Calculated properties

NiNb3(PO4)6 (P1, No. 1) was studied in r2SCAN+U, where its bulk over shear modulus equals 1.80, its longitudinal sound speed equals 5.49 km/s, its transverse sound speed equals 3.10 km/s, its mean sound speed equals 3.45 km/s, its Debye temperature equals 429 K and its minimum lattice thermal conductivity equals 1.1 W/(m K).

Within r2SCAN+rVV10, FrEuPS4 (P21/m, No. 11) is found to have a mean electron effective mass of 0.66 m_e.

Within DFT (r2SCAN), LaCuS2 (lanthanum copper sulfide) (P21/c, No. 14) is found to have a distance to the next valence band of 0.09 eV.

Zn2SnTa2O8 (zinc tin tantalum oxide) (C2/c, No. 15) was studied in r2SCAN with spin–orbit coupling, where its valence spin splitting equals 0.00 meV, its valence spin splitting coefficient α equals 0.00 eV Å, its conduction spin splitting equals 0.00 meV and its conduction spin splitting coefficient α equals 0.00 eV Å.

Within DFT (r2SCAN), CuHgGeF6 (C2, No. 5) is found to have a net magnetic moment of 0.07 μB/atom.

Eu5O4(SeO3)2Br3 (C2/m) was studied in hybrid DFT (HSE06), where its theoretical band gap equals 2.23 eV.

Within r2SCAN+rVV10, TlCaPS4 (P21/m, No. 11) is found to have a volume of 24.2 Å³/atom.

the Mn-Fe compound MnFe (Cm, No. 8) was studied in DFT (r2SCAN), where its formation energy equals 0.06 eV/atom.

the Sc-Cr-Rh compound ScCrRh6 (P4/mmm, No. 123) was studied in DFT (r2SCAN), where its states at the Fermi level equals 0.91 per eV per atom.

Within DFT (r2SCAN), Mg3RhAg2 (P4/mmm) is found to have a mean Bader basin volume (Mg) of 5.9 Å³, a mean Bader basin volume (Rh) of 27.5 Å³ and a mean Bader basin volume (Ag) of 28.1 Å³.

Within r2SCAN+rVV10, the Au-Sn-Bi compound Au4Sn2Bi3 (C2/m, No. 12) is found to have a reflectance (450 nm) of 81 %, a reflectance (550 nm) of 79 %, a reflectance (633 nm) of 81 % and a reflectance (650 nm) of 81 %.

Within DFT (r2SCAN), VRh4Zn2Ga (P4/mmm) is found to have an electrons per atom (filled shells, Ga 4s) of 1.2, a band centre from the Fermi level (filled shells, Ga 4s) of -7.85 eV, an electrons per atom (filled shells, Ga 4p) of 2.5 and a band centre from the Fermi level (filled shells, Ga 4p) of -4.40 eV.